compound & symmetry & method & density of states within about 0.2 eV of the Fermi level [states/eV per atom] & spin polarisation near the Fermi level [%] \\
\hline
YbFe2Ge2 & I4/mmm, #139 & HSE06 hybrid DFT & 0.516 & -14.62 \\